Calculated properties

Formula & Symmetry & Functional & Energy of mixing from TeAsI and TeSbI in the P21/m structure [meV/atom] \\
\hline
Te2SbAsI2 & Pm & r2SCAN+D4+SOC & 6.206 \\